{"formula": "interstitial O solute at the asymmetric θ-CuAl2 grain boundary with boundary planes (-5 -3 4) and (-3 2 1) and misorientation angle 31°", "case": "site ranked 29 of 88 from the most stable by a learned potential, 0.91 solute atoms per nm²", "xc": "PBEsol + Landauer transport", "remark": "the same calculation in r2SCAN missed its lab check on pure metals' clean boundaries", "increase in resistance-area product over the clean boundary [fΩ m²]": 0.039, "AR [fΩ m²]": 0.970, "average electron reflection coefficient, incident from the (-5 -3 4) grain [%]": 49.5, "average electron reflection coefficient, incident from the (-3 2 1) grain [%]": 47.9, "Landauer G/A [×10¹⁵ S/m²]": 0.5022}
{"formula": "O-doped Σ3 (111)[1-10] coherent twin grain boundary of fcc Rh", "case": "interstitial, 5.33 solute atoms per nm²", "xc": "PBEsol + Landauer transport", "remark": "the same calculation in r2SCAN missed its lab check on pure metals' clean boundaries; the solute hardly binds there; the solute's site lies off the boundary plane; may not be converged", "increase in resistance-area product over the clean boundary [fΩ m²]": 0.39, "AR [fΩ m²]": 0.468, "mean electron reflectivity [%]": 50.9, "Landauer G/A [×10¹⁵ S/m²]": 1.087}
{"formula": "Mo substituting for Ni at the Σ3 (112)[1-10] symmetric tilt grain boundary in CsCl-type NiAl", "case": "1.24 solute atoms per nm²", "xc": "PBEsol + Landauer transport", "remark": "the same calculation in r2SCAN missed its lab check on pure metals' clean boundaries; may not be converged", "increase in resistance-area product over the clean boundary [fΩ m²]": 0.318, "AR [fΩ m²]": 0.599, "mean electron reflectivity [%]": 38.6, "Landauer G/A [×10¹⁵ S/m²]": 0.6449}
{"formula": "interstitially O-doped (131) twin boundary of C54-TiSi2", "case": "1.37 solute atoms per nm², with a the shortest axis and c the longest", "xc": "r2SCAN + Landauer transport", "remark": "this method missed its lab check on pure metals' clean boundaries; may not be converged", "increase in resistance-area product over the clean boundary [fΩ m²]": -0.15, "AR [fΩ m²]": 1.79, "mean electron reflectivity [%]": 52.8, "Landauer G/A [×10¹⁵ S/m²]": 0.2945}
{"formula": "H at the Σ7 (0001) twist grain boundary in hcp Ru", "case": "interstitial, 2.26 solute atoms per nm²", "xc": "r2SCAN + Landauer transport", "remark": "this method missed its lab check on pure metals' clean boundaries; may not be converged", "increase in resistance-area product over the clean boundary [fΩ m²]": 0.014, "AR [fΩ m²]": 0.641, "mean electron reflectivity [%]": 51.9, "Landauer G/A [×10¹⁵ S/m²]": 0.8107}
{"formula": "C-decorated Σ17 [001](530) symmetric tilt GB of bcc-Mo", "case": "interstitial, 1.15 solute atoms per nm²", "xc": "LAK + Landauer transport", "remark": "the same calculation in r2SCAN missed its lab check on pure metals' clean boundaries; may not be converged", "increase in resistance-area product over the clean boundary [fΩ m²]": -0.078, "AR [fΩ m²]": 0.858, "mean electron reflectivity [%]": 49.8, "Landauer G/A [×10¹⁵ S/m²]": 0.5802}
{"formula": "Cl-doped Σ3 (111)[1-10] coherent twin grain boundary of fcc Ir", "case": "substituting for Ir, 3.12 solute atoms per nm²", "xc": "r2SCAN + Landauer transport", "remark": "this method missed its lab check on pure metals' clean boundaries; may not be converged", "increase in resistance-area product over the clean boundary [fΩ m²]": 0.256, "AR [fΩ m²]": 0.354, "mean electron reflectivity [%]": 40.1, "Landauer G/A [×10¹⁵ S/m²]": 1.132}
{"formula": "Ta substituting for Ru at the Σ5 (310)[001] symmetric tilt grain boundary in CsCl-type RuAl", "case": "3.55 solute atoms per nm²", "xc": "LAK + Landauer transport", "remark": "the same calculation in r2SCAN missed its lab check on pure metals' clean boundaries; may not be converged", "increase in resistance-area product over the clean boundary [fΩ m²]": 0.63, "AR [fΩ m²]": 3.20, "mean electron reflectivity [%]": 80.6, "Landauer G/A [×10¹⁵ S/m²]": 0.2521}
{"formula": "Ru solute at the Cu Σ5(310)[001] STGB (fcc)", "case": "substituting for Cu, 2.47 solute atoms per nm²", "xc": "PBEsol + Landauer transport", "remark": "the same calculation in r2SCAN missed its lab check on pure metals' clean boundaries; what a magnetic solute adds depends strongly on the functional; the functionals differ on the solute's moment; may not be converged; its magnetic state is unsure", "increase in resistance-area product over the clean boundary [fΩ m²]": 0.295, "AR [fΩ m²]": 0.446, "mean electron reflectivity [%]": 33.8, "Landauer G/A [×10¹⁵ S/m²]": 0.7590}
{"formula": "Al substituting for Co at the Σ3 (112)[1-10] symmetric tilt grain boundary in fluorite CoSi2", "case": "0.96 solute atoms per nm²", "xc": "r2SCAN + Landauer transport", "remark": "this method missed its lab check on pure metals' clean boundaries; may not be converged", "increase in resistance-area product over the clean boundary [fΩ m²]": -0.21, "AR [fΩ m²]": 1.50, "mean electron reflectivity [%]": 54.9, "Landauer G/A [×10¹⁵ S/m²]": 0.3656}
{"formula": "MoSi2 (C11b structure) with Mo replaced by P at the (112)[1-10] STGB", "case": "1.22 solute atoms per nm²", "xc": "PBEsol + Landauer transport", "remark": "the same calculation in r2SCAN missed its lab check on pure metals' clean boundaries; may not be converged; sensitive to the cell, as the crystal has few channels", "increase in resistance-area product over the clean boundary [fΩ m²]": 6.5, "AR [fΩ m²]": 20.2, "mean electron reflectivity [%]": 74.4, "Landauer G/A [×10¹⁵ S/m²]": 0.03691}
{"formula": "MnP-type NiSi (111) twin boundary with Cl in place of Si", "case": "0.88 solute atoms per nm²", "xc": "r2SCAN + Landauer transport", "remark": "this method missed its lab check on pure metals' clean boundaries; may not be converged", "increase in resistance-area product over the clean boundary [fΩ m²]": 0.17, "AR [fΩ m²]": 1.72, "mean electron reflectivity [%]": 51.4, "Landauer G/A [×10¹⁵ S/m²]": 0.2977}
{"formula": "Mn substituting for Al at the Σ5 (210)[001] symmetric tilt grain boundary in L12 Al3Sc", "case": "0.89 solute atoms per nm²", "xc": "LDA + Landauer transport", "remark": "the same calculation in r2SCAN missed its lab check on pure metals' clean boundaries; what a magnetic solute adds depends strongly on the functional; may not be converged", "increase in resistance-area product over the clean boundary [fΩ m²]": 0.44, "AR [fΩ m²]": 1.92, "mean electron reflectivity [%]": 52.6, "Landauer G/A [×10¹⁵ S/m²]": 0.2736}